DFT results

Within PBEsol+DMFT, BaCu₃O₄ (Cmmm) is found to have a largest persistent d-electron local moment in the paramagnet of 0.457 μB, a maximum short-time (τ = 0) d-shell moment of 0.909 μB and a quasiparticle mass enhancement 1/Z of 3.124.
CaTi₂O₄ (Cmcm) was studied in PBEsol+DMFT, where its largest persistent d-electron local moment in the paramagnet equals 0.227 μB, its maximum short-time (τ = 0) d-shell moment equals 1.336 μB and its quasiparticle mass enhancement 1/Z equals 1.447.
Within PBEsol+DMFT, Ti₄NbCu₃ (P4/mmm) is found to have a largest persistent d-electron local moment in the paramagnet of 0.601 μB, a maximum short-time (τ = 0) d-shell moment of 1.758 μB and a quasiparticle mass enhancement 1/Z of 1.418.
TaRh (Cmcm) was studied in PBEsol+DMFT, where its largest persistent d-electron local moment in the paramagnet equals 0.044 μB, its maximum short-time (τ = 0) d-shell moment equals 1.252 μB and its quasiparticle mass enhancement 1/Z equals 1.033.
Within PBEsol+DMFT, beta-MnB (biaxially strained by +2% in the (100) plane) is found to have a largest persistent d-electron local moment in the paramagnet of 1.338 μB, a maximum short-time (τ = 0) d-shell moment of 2.285 μB and a quasiparticle mass enhancement 1/Z of 3.292.
Within PBEsol+DMFT, Fe₂NiSi (Imm2) is found to have a largest persistent d-electron local moment in the paramagnet of 2.339 μB and a maximum short-time (τ = 0) d-shell moment of 2.601 μB.
Within PBEsol+DMFT, ScMnFe₃Co (R3m) is found to have a largest persistent d-electron local moment in the paramagnet of 3.705 μB and a maximum short-time (τ = 0) d-shell moment of 3.831 μB.
Within PBEsol+DMFT, Ni₂CuGa₃ (P3̄m1) is found to have a largest persistent d-electron local moment in the paramagnet of 0.034 μB, a maximum short-time (τ = 0) d-shell moment of 0.947 μB and a quasiparticle mass enhancement 1/Z of 1.133.
VTe2 (P-6m2) (-1% biaxial strain in the (0001) plane) was studied in PBEsol+DMFT, where its largest persistent d-electron local moment in the paramagnet equals 0.783 μB, its maximum short-time (τ = 0) d-shell moment equals 2.005 μB and its quasiparticle mass enhancement 1/Z equals 1.815.
Sc₅Co₄Pd (P4/mmm) was studied in PBEsol+DMFT, where its largest persistent d-electron local moment in the paramagnet equals 0.234 μB, its maximum short-time (τ = 0) d-shell moment equals 1.420 μB and its quasiparticle mass enhancement 1/Z equals 1.353.
Within PBEsol+DMFT, ordered CoPt₄Zn₀.₅Cd₀.₅ (I4/mmm) is found to have a largest persistent d-electron local moment in the paramagnet of 1.696 μB, a maximum short-time (τ = 0) d-shell moment of 1.984 μB and a quasiparticle mass enhancement 1/Z of 3.092.
Sr2RuGa (R3m) (+1.5% biaxial strain in the (0001) plane) was studied in PBEsol+DMFT, where its largest persistent d-electron local moment in the paramagnet equals 0.107 μB, its maximum short-time (τ = 0) d-shell moment equals 1.387 μB and its quasiparticle mass enhancement 1/Z equals 1.097.
Within PBEsol+DMFT, W₃Co (Pm3̄n) is found to have a largest persistent d-electron local moment in the paramagnet of 0.468 μB, a maximum short-time (τ = 0) d-shell moment of 1.551 μB and a quasiparticle mass enhancement 1/Z of 1.318.
Within PBEsol+DMFT, HfFe₅ (F4̄3m) (at 5 GPa) is found to have a largest persistent d-electron local moment in the paramagnet of 2.437 μB and a maximum short-time (τ = 0) d-shell moment of 2.715 μB.
V₄SiS₈ (F4̄3m) (fixed V₄SiSe₈ cell) was studied in PBEsol+DMFT, where its largest persistent d-electron local moment in the paramagnet equals 0.909 μB, its maximum short-time (τ = 0) d-shell moment equals 1.988 μB and its quasiparticle mass enhancement 1/Z equals 2.342.
CoNiB (Fmmm) was studied in PBEsol+DMFT, where its largest persistent d-electron local moment in the paramagnet equals 0.353 μB, its maximum short-time (τ = 0) d-shell moment equals 1.483 μB and its quasiparticle mass enhancement 1/Z equals 1.610.
ordered Zr₀.₅Ti₀.₅GeTe (P4mm) was studied in PBEsol+DMFT, where its largest persistent d-electron local moment in the paramagnet equals 0.113 μB, its maximum short-time (τ = 0) d-shell moment equals 1.618 μB and its quasiparticle mass enhancement 1/Z equals 1.084.
Within PBEsol+DMFT, CuBC₄N₄ (P4̄3m) is found to have a largest persistent d-electron local moment in the paramagnet of 0.003 μB and a maximum short-time (τ = 0) d-shell moment of 0.348 μB.
wolframite-type NiMoO₄ (P2/c) (biaxially strained by +1% in the (010) plane) was studied in PBEsol+DMFT (remark: not the ground state), where its largest persistent d-electron local moment in the paramagnet equals 1.838 μB and its maximum short-time (τ = 0) d-shell moment equals 1.888 μB.
Within PBEsol+DMFT, WCr₂ (Fd3̄m) is found to have a largest persistent d-electron local moment in the paramagnet of 0.264 μB, a maximum short-time (τ = 0) d-shell moment of 1.942 μB and a quasiparticle mass enhancement 1/Z of 1.175.
Within PBEsol+DMFT, CoGe₂ (Pnnm) is found to have a largest persistent d-electron local moment in the paramagnet of 0.182 μB, a maximum short-time (τ = 0) d-shell moment of 1.367 μB and a quasiparticle mass enhancement 1/Z of 1.272.
ordered MnS₀.₂₅Te₀.₇₅ (R3m) was studied in PBEsol+DMFT (remark: not the ground state), where its largest persistent d-electron local moment in the paramagnet equals 4.843 μB and its maximum short-time (τ = 0) d-shell moment equals 4.859 μB.
Within PBEsol+DMFT, full-Heusler ScCo₂Sn (at 15 GPa) is found to have a largest persistent d-electron local moment in the paramagnet of 0.402 μB, a maximum short-time (τ = 0) d-shell moment of 1.394 μB and a quasiparticle mass enhancement 1/Z of 1.818.
NaRhTe2 (P-3m1) was studied in PBEsol+DMFT, where its largest persistent d-electron local moment in the paramagnet equals 0.000 μB and its maximum short-time (τ = 0) d-shell moment equals 1.131 μB.
Within PBEsol+DMFT, TiWCN (Amm2) is found to have a largest persistent d-electron local moment in the paramagnet of 0.219 μB, a maximum short-time (τ = 0) d-shell moment of 1.513 μB and a quasiparticle mass enhancement 1/Z of 1.174.
Within PBEsol+DMFT, RhGaBr6 (C2) is found to have a largest persistent d-electron local moment in the paramagnet of 0.000 μB and a maximum short-time (τ = 0) d-shell moment of 1.135 μB.
Within PBEsol+DMFT, Ni4Au (C2/m) is found to have a largest persistent d-electron local moment in the paramagnet of 0.410 μB, a maximum short-time (τ = 0) d-shell moment of 1.043 μB and a quasiparticle mass enhancement 1/Z of 2.752.
ordered TiSi₀.₅Ge₁.₅ (P3m1) (fixed Sn₂SiGe₃ cell) was studied in PBEsol+DMFT, where its largest persistent d-electron local moment in the paramagnet equals 0.075 μB and its maximum short-time (τ = 0) d-shell moment equals 1.571 μB.
VHf₂S₂Se₄ (C2) (fixed SnHf₂S₂Se₄ cell) was studied in PBEsol+DMFT, where its largest persistent d-electron local moment in the paramagnet equals 1.268 μB, its maximum short-time (τ = 0) d-shell moment equals 2.023 μB and its quasiparticle mass enhancement 1/Z equals 2.187.
HfMoS₃Te (P3m1) (at 4 GPa) was studied in PBEsol+DMFT, where its largest persistent d-electron local moment in the paramagnet equals 0.081 μB, its maximum short-time (τ = 0) d-shell moment equals 1.741 μB and its quasiparticle mass enhancement 1/Z equals 1.018.
Y6Al2CrN3 (C2/m) was studied in PBEsol+DMFT (remark: not the ground state), where its largest persistent d-electron local moment in the paramagnet equals 4.609 μB and its maximum short-time (τ = 0) d-shell moment equals 4.660 μB.
Within PBEsol+DMFT, Nb4Rh4BiSb3 (P-43m) is found to have a largest persistent d-electron local moment in the paramagnet of 0.517 μB, a maximum short-time (τ = 0) d-shell moment of 1.830 μB and a quasiparticle mass enhancement 1/Z of 1.254.